Task: estimate the r2SCAN+U result for TlMn3(CO3)4 [R32].
Answer: mean Bader basin volume V_Bader of Tl 20.6 Å3, mean Bader basin volume V_Bader of Mn 10.1 Å3, mean Bader basin volume V_Bader of C 3.1 Å3 and mean Bader basin volume V_Bader of O 13.7 Å3

Task: estimate the r²SCAN result for In₄LaPt₂Sr [Amm2] (remark: metallic, and in good metals electrons carry most of the heat).
Answer: Pugh ratio (K/G) 2.55, P-wave velocity V_P 3.44 km/s, speed of sound (transverse waves) 1.75 km/s, mean sound speed 1.96 km/s, Debye temperature 202 K and minimum lattice contribution to the thermal conductivity 0.46 W/m-K